1. AgCrSeTe (R3m), -1.5% biaxial strain in the (0001) plane: DFT (PBEsol) largest on-site spin moment 2.927 μB, total energy per atom referenced to zero strain 2.934 meV atom⁻¹, average in-plane normal stress (+ tensile, − compressive) -1.363 GPa
2. antifluorite potassium hexachlororhenate: DFT (PBE) largest on-site spin moment 2.479 μB; vs measured: ordered moment 2.6 μB (for Re, neutron diffraction)